DFT results

Formula & System & Theory & Remark & Result \\
\hline
otherwise hydrogen-terminated Si(001) 2x1 surface with rebonded SB-type steps & reaction CH3* + H* → CH4(g) (recombinative desorption) at two neighbouring rebonded atoms at a step's foot (Si-CH3 and Ge-H), 4.73 nm² surface cell & RPBE//r2SCAN+rVV10 & r2SCAN+rVV10 missed its lab check on barriers; a state with two lone dangling bonds may have a lower, spin-polarized form & activation barrier 2.54 eV; reverse barrier (from the adsorbed products) 1.12 eV \\
Si(100)-(2×1), with one H on each dimer atom & reaction Si-H* + TaCl5 → Si-Cl* + TaHCl4 (ligand's swap with surface hydrogen), 1.18 nm² cell & rev-vdW-DF2//r2SCAN+rVV10 & not checked against measurements & activation barrier (from the adsorbed state) 0.97 eV; transition-state energy (relative to the separated reactants) 0.19 eV; reverse barrier (from the adsorbed products) 0.28 eV; overall barrier (largest rise from any state to a later one, desorption included) 1.11 eV \\